{"formula": "hexagonal CsRbSe2", "sg": "P-62m", "xc": "r²SCAN+rVV10", "net spin moment [μB per atom]": 0.00}
{"formula": "B2SeS", "sg": "P2/m", "xc": "r²SCAN+rVV10", "net spin moment [μB per atom]": 0.00}
{"formula": "cubic Sr3CdO4", "sg": "Pm-3m", "xc": "r2SCAN", "enthalpy of formation [eV/atom]": -2.51}
{"formula": "Na2TiN2", "sg": "I-42d", "xc": "HSE06", "calculated energy gap [eV]": 3.16}
{"formula": "cubic Cs2SiF6", "sg": "Fm-3m", "xc": "r2SCAN", "mass density [g/cc]": 3.86, "formation energy with respect to competing phases [meV/atom]": -87, "cohesive energy (E_coh) [eV/atom]": 4.66}
{"formula": "hexagonal RbScO2", "sg": "P-6m2", "xc": "HSE06", "calculated lowest direct bandgap [eV]": 4.68, "mass density [g/cc]": 4.65}
{"formula": "orthorhombic VNi3B5", "sg": "Cmcm", "xc": "r2SCAN", "net spin moment [μB per atom]": 0.00}
{"formula": "tetragonal NiRh2IrAl4", "sg": "P4/mmm", "xc": "r2SCAN", "average volume per atom [Å³/atom]": 13.0}
{"formula": "tetragonal NaBH4", "sg": "P42/nmc", "xc": "HSE06", "calculated lowest direct bandgap [eV]": 7.64}
{"formula": "MgZnBe4N4", "sg": "R3m", "xc": "HSE06, on the structure from HSEsol", "HSE06 electronic dielectric constant": 4.75}
{"formula": "hexagonal La5Ge3As", "sg": "P63/mcm", "xc": "PBE", "average volume per atom [Å³/atom]": 29.7}
{"formula": "cubic MnSiF6", "sg": "Fm-3m", "xc": "r2SCAN", "net spin moment [μB per atom]": 0.00}